compound & symmetry & case & method & remark & principal ⁹¹Zr hyperfine value (smallest in size) [MHz] & principal ⁹¹Zr hyperfine value (middle in size) [MHz] & principal ⁹¹Zr hyperfine value (largest in size) [MHz] \\
\hline
baddeleyite (ZrO2) & - & defect pair of a C dopant on an O site and a Hf dopant on a Zr site, charge +1, spin 1/2, on the O site with 3 Zr at a mean 2.09 Å, about C1 symmetry, nucleus: Zr with 7 O at 2.07 to 2.25 Å, 3.06 Å from the atom with the most spin & HSE06 & the isotropic part is numerically unsure by about 3 MHz; the isotropic part lacks core polarization & -3.82 & -4.55 & -7.38 \\
zircon (ZrSiO4) & - & defect pair of an Y dopant on a Zr site and an O vacancy, charge 0, spin 1/2, about Cs symmetry, nucleus: Zr with 7 O at 2.08 to 2.25 Å, 3.14 Å from the atom with the most spin & HSE06 & this charge is never the stable one; the isotropic part is numerically unsure by about 3 MHz; the isotropic part lacks core polarization & -0.86 & 6.92 & 7.68 \\
HfZrO4 & No. 7 & defect pair of a Si dopant on a Hf site and an O self-interstitial, polar orthorhombic phase, Hf and Zr in alternate (001) planes, charge -1, spin 1/2, about C1 symmetry, nucleus: Zr with 8 O at 2.13 to 2.45 Å, 2.29 Å from the atom with the most spin & HSE06 & this charge is never the stable one; the isotropic part is numerically unsure by about 3 MHz; the isotropic part lacks core polarization & 9.34 & 9.97 & 11.9 \\